Computed values

With GFN1-xTB (tight binding), we obtain for monoclinic ordered Al0.125In0.125Ga0.75P0.25As0.75 (No. 8) a mean atomic volume of 23 A^3/atom.